Calculated properties

We ran LAK on CoNi2Al3 [P21/m] (remark: doubtful: it includes the strain energy of another functional's geometry) and found that its enthalpy of formation is -0.52 eV per atom.
When Ge2BiSbTe5 [P1] (P1 order with 67% unlike pairs) is calculated with r²SCAN+SOC (remark: doubtful: it includes the strain energy of another functional's geometry), the enthalpy of formation is -0.05 eV per atom.